Simulation summary

GGA-PBEsol gives Ti5Al2 (C2/m) (at 6 GPa) a lowest optical phonon at the zone centre (negative if imaginary) of 164.4 cm⁻¹. GGA-PBEsol predicts that HgMg$_{2}$N$_{2}$ (C2/m, #12) has a lowest optical phonon at the zone centre (negative if imaginary) of 53.54 cm⁻¹.